Computed values

According to MACE-MPA-0 (machine-learned potential), NaBi2TaO6 [R3] (R3 order with 46% unlike pairs) has an E_rel (reference: R3 ordering, 100% unlike pairs) of 34.71 meV/atom.